Computed values

crystal, case, method, barrier through the crystal [RT], log10 of the Henry constant in mmol/(g bar)
SiO2 cancrinite framework at a temperature of 338 K and a pressure of 8 bar, CF4 alone, VASP (PBE-D3), 0.0953, 0.425